Simulation summary

initially bare TiN(100), then modified (N replaced by O: 1.4 per nm²), recoil ejection of TiO from the surface, kick along the outward normal to the group TiO as a whole with ligands that it shared with its neighbours, which has 4 Ti-N and 4 O-Ti bonds to the surface and whose Ti lies 0.20 Å below the highest atom, 0.71 nm² cell at 0 K, one trajectory after a recoil of 11.17 eV
functional: r²SCAN molecular dynamics
ΔE_pot at 109.96 fs: 9.25 eV
ΔE_pot at 139.62 fs: 8.90 eV

an isolated pair of neutral H and Sc atoms, lowest electronic state found, spin-unrestricted
functional: scalar-relativistic r²SCAN
excess of α over β electrons at an interatomic distance of 0.05 Å: 4
excess of α over β electrons at an interatomic distance of 0.07 Å: 4
excess of α over β electrons at an interatomic distance of 0.1 Å: 4
excess of α over β electrons at an interatomic distance of 0.125 Å: 4
excess of α over β electrons at an interatomic distance of 0.15 Å: 4
excess of α over β electrons at an interatomic distance of 0.2 Å: 2

amorphous mixed oxide of indium, gallium and zinc in the atomic proportions 2:3:1, In atom (bonded to 6 O at 2.12 to 2.26 Å), non-defective cell, melt-quench realization 2
functional: r²SCAN with semicore states
remark: such values missed their lab check, which had only other elements; a learned potential made the glass
¹¹⁵In NMR quadrupolar coupling parameter C_Q: 124 MHz

the gas-phase dissociative ionization e⁻ + SiH2(SMe2) → SiH(SMe2) + H⁺ + 2 e⁻
functional: CCSD(T)//ωB97X-D3(BJ)
remark: not checked against measurements
thermochemical threshold Eth(0 K): 16.84 eV

AlN:Er (4.17 cat%), layered hexagonal structure with the layers fixed flat, no applied stress, one SQS realization with cell contents Al46Er2N48
functional: r²SCAN+rVV10
remark: not checked against measurements
a: 3.318 Å
unit-cell edge c: 4.186 Å

alpha-Al2O3 (R-3c), complex formed by carbon incorporated on the aluminum sublattice and fluorine incorporated on the oxygen sublattice (C_{Al}–F_{O}), most favourable atomic arrangement for each defect charge
functional: HSE06
remark: not checked against measurements
lowest diagonal component of the elastic dipole tensor in its principal axes, for charge state +2 and a Fermi level at the valence band edge (positive if it swells the crystal): -5.4 eV
middle of the three eigenvalues of the elastic dipole P, charge state q = +2, Fermi level pinned at the VBM, P > 0 for expansion: -3.9 eV
highest elastic dipole principal value for the defect with charge +2, Fermi level at the top of the valence band (expansion positive): 23.1 eV

isolated neutral H–Ni atom pair, most stable electronic state found, E = 0 for the dissociated atoms
functional: scalar-relativistic LDA
remark: not checked against measurements
interatomic potential at 0.25 Å: 396.0 eV
interatomic potential at 0.3 Å: 255.2 eV
interatomic potential at 0.35 Å: 169.2 eV
interatomic potential at 0.4 Å: 115.2 eV
interatomic potential at 0.45 Å: 80.21 eV
interatomic potential at 0.5 Å: 56.88 eV

bare Cu(110), reaction aniline → C6H6N* + H* (by C-H scission), 1.08 nm² cell, gas at 10 Pa
functional: transition-state theory on optB88-vdW//r²SCAN+rVV10
remark: r2SCAN+rVV10 missed its lab check on sticking probabilities; assumes that the H is carried off; with estimated vibrations
log10 of the site-normalised net rate (s⁻¹) at 150 °C, parallel reactions not considered: -1.8
log10 of the site-normalised net rate (s⁻¹) at 250 °C, parallel reactions not considered: -1.3
log10 of the site-normalised net rate (s⁻¹) at 350 °C, parallel reactions not considered: -1.2
log10 of the site-normalised net rate (s⁻¹) at 450 °C, parallel reactions not considered: -1.1

a-InGaO (In:Ga = 1:1), O atom (bonded to 2 In and 1 Ga at 2.02 to 2.10 Å), non-defective cell, melt-quench realization 1
functional: LAK on r²SCAN geometries
remark: such values missed their lab check; a learned potential made the glass
¹⁷O QCC (C_Q): 3.61 MHz

gas-phase electron–GaCl(OH)2 collision process yielding the Ga(OH)2⁺ fragment ion, a neutral Cl atom and 2 free electrons
functional: PBE0-D3(BJ)//ωB97X-D3(BJ)
remark: not checked against measurements
thermochemical threshold Eth(0 K): 12.02 eV

H-loss step CH3CH2CH2C* → CH3CH2CHC* + H* on the ScSi(010) slab (Sc/Si-terminated, bulk cell edges c < a < b)
functional: r²SCAN+rVV10//rev-vdW-DF2
remark: the same calculation in rev-vdW-DF2 missed its lab check; the program warned about an electronic state
transition-state energy relative to the adsorbed reactant: 0.74 eV

bare Ru(0001), surface Ru atom (bonded to H and 9 Ru; level with the adsorbate-free surface's top heavy atom; one of 3 alike) beside reacted W(NtBu)2(NMe2)2 (split into C10H24N3W (on Ru) and C2H6N (on Ru)), coverage 0.63 per nm²
functional: PBEsol ΔSCF on r²SCAN+rVV10 geometries
remark: its lab check passed, but had no case like this; other products may be lower
Ru 3d5/2 BE (vs. EF, one-point calibration to experiment): 279.67 eV
ΔEB(Ru 3d5/2) relative to the substrate line: -0.32 eV

amorphous In2O3, In atom (neighbours O at 2.12, 2.18, 2.21 and 2.21 Å; H at 1.80 Å; nearest metal In at 3.26 Å; 1.8 Å from the defect) at an O vacancy holding one H (charge 0; as H on metal; the missing O was bonded to 3 In; nearest metals In at 2.1 Å, In at 2.5 Å, In at 2.5 Å, In at 3.3 Å and In at 3.6 Å)
functional: LAK on r²SCAN geometries
remark: a learned potential made the glass; it may ionize in a larger cell; this form is never the stable one in HSE06
local s spin magnetization inside the PAW sphere: 0.015 electrons
p-projected spin density integrated over the atomic PAW sphere: 0.018 electrons
on-site d spin population (PAW sphere): 0.002 electrons

NH2/NH-terminated β-Si3N4(0001) with 6.0 NH2 nm⁻² and 6.0 NH nm⁻², adsorbed product of the step N-H* + SiMe3Cl → N-SiMe2Cl* + CH4, 0.67 nm⁻² coverage
functional: r²SCAN on r²SCAN+rVV10 geometries
remark: the product may have lower forms
vacuum level (VL) shift due to the adsorbate, referenced to the adsorbate-free surface: 0.38 eV

SiO2/Si0.5Ge0.5(001) with the substrate at its relaxed lattice constant, Ge atom (bonded to 2 Si at 2.41 to 2.47 Å and 1 Ge at 2.50 Å; 0.0 Å from the defect's centre; 1.0 Å into the Si0.5Ge0.5 from the interface) at a Ge dangling bond (backed by two Si and one Ge) (charge -1; 1.0 Å into the Si0.5Ge0.5 from the interface) in a stack
functional: r²SCAN ΔSCF on HSE06 geometries
remark: atoms' shifts narrowly missed their lab check; one small model of the interface; the alloy is an ordered stand-in
XPS binding-energy shift of Ge 2p from the same atom's defect-free value: -1.30 eV

Mg and Si co-doped wurtzite AlN (4.17% and 4.17% of cation sites, respectively), no applied stress, one SQS realization with cell contents Al44Mg2Si2N48
functional: HSE06
remark: this method missed its lab check
computed Eg (counting any defect levels): 5.37 eV